DFT-r2SCAN predicts that ordered In0.75Ga0.25Sb (No. 166) has a ΔE_f of -0.01 eV/atom. DFT-PBEsol gives TlAs2 (thallium arsenide) (No. 191) a ΔE_f of 0.25 eV/atom. DFT-HSE06 gives MoZrN2 (molybdenum zirconium nitride) (No. 187) (remark: doubtful: it includes the strain energy of another functional's geometry) a ΔE_f of -0.87 eV/atom. DFT-r2SCAN gives Hf6NiGa2 (P-62m) a ΔE_f of -0.43 eV/atom. DFT (LDA) gives chalcopyrite-type zinc tin antimonide (remark: doubtful: it includes the strain energy of another functional's geometry) a ΔE_f of -0.02 eV/atom. DFT-r2SCAN gives zinc polonide (No. 216) a ΔE_f of -0.32 eV/atom. HSE06+D3(BJ) predicts that HfSeTe (No. 11) (remark: doubtful: it includes the strain energy of another functional's geometry) has a ΔE_f of -1.23 eV/atom. MACE-MPA-0 (machine-learned potential) predicts that CdZnAsH (No. 166) has a ΔE_f of 0.05 eV/atom.